First-principles data

compound & symmetry & functional & real part of the dielectric constant at a wavelength of 633 nm & imaginary part of the dielectric constant at a wavelength of 633 nm \\
\hline
hexagonal La-Cu-Al compound La2CuAl3 & #194 & r2SCAN & -2.7 & 30 \\
MAB phase Mo2AlB2 & #65 & r2SCAN & 14 & 11 \\
tetragonal Mn-Rh-Pt compound Mn2RhPt & #139 & r2SCAN & 16 & 40 \\
ZrNiRhIr & Pmmm & r2SCAN & 15 & 21 \\